We ran PBEsol+D3 on Na3Sr3As2Sb [P-62m] and found that its calculated band-gap energy is 0.75 eV.
When the (101) face of YV₂Al₄ [I4/mmm] (t_film = 8.2 Å) is calculated with PBEsol+DMFT, the largest long-lived d-shell local moment in the paramagnetic state is 0.953 μB, the maximum short-time (τ = 0) d-shell moment is 2.166 μB and the quasiparticle mass renormalisation is 1.527.
We ran AM05 on a Hf-on-Ta substitution (next to 4 Ta and 4 W) in Ta₄W₃ [R-3m] (on 1 of 16 sublattice sites) (remark: doubtful: it includes the strain energy of another functional's geometry) and found that its energy of substitution is 0.59 eV.
When a P-on-Se substitution in Pt₃Bi₂Se₂ [I2₁3] (on 1 of 8 sublattice sites) is calculated with TM, the near-Fermi-level density of states (DOS, window half-width ≈ 0.4 eV) is 0.297 states/eV per atom.
We ran r2SCAN+D3(BJ) on Sb₂SeTe₂ [P2₁/m] and found that its electron effective mass m* is 0.11 mₑ.
When a neutral Mn vacancy (site 2 of 2) in Rb2Mn3S4 [Ibam] (36-atom cell) is calculated with PBEsol+DMFT (remark: not the ground state), the largest long-lived d-shell local moment in the paramagnetic state is 4.676 μB and the maximum short-time (τ = 0) d-shell moment is 4.714 μB.
When a neutral W vacancy in VWIr₂ [P4/mmm] (32-atom supercell) is calculated with r2SCAN meta-GGA, the average nearest-neighbor outward relaxation at the defect site is -0.016 Å and the greatest distance moved by any host atom is 0.039 Å.
When Ge substituting for O in delafossite ScCuO2 [R-3m] (1 in 14) is calculated with r2SCAN meta-GGA, the average distance from the dopant site to its nearest neighbor is 2.195 Å and the relative change in volume per atom is 2.084 %.
When Sr6LiMgIn4 [C2/m] is calculated with r2SCAN meta-GGA, the formation enthalpy is -0.39 eV per atom.
We ran DFT (PBEsol) on Au₄Cu₂Zn₃ [C2/m] and found that its calculated band-gap energy is 0.00 eV.
When a two-dimensional (2D) nanosheet of Ge₂Sb₄STe₇ [Pm] (layer count 1) is calculated with r2SCAN meta-GGA (remark: doubtful), the ionization potential (IP) is 5.63 eV.
We ran r2SCAN+D3(BJ) on a Se-on-Br substitution in titanium oxybromide [Pmmn] (on 1 of 8 sublattice sites) (remark: doubtful: the cells may differ in a second way, such as a distortion that only some of them made, so their differences needn't come from the stated change) and found that its unit-cell parameter a is 3.373 Å, its lattice parameter b is 3.894 Å, its cell length c is 8.249 Å, its average bond length at the dopant site (2 nearest neighbors) is 2.440 Å and its relative change in volume per atom is 0.538 %.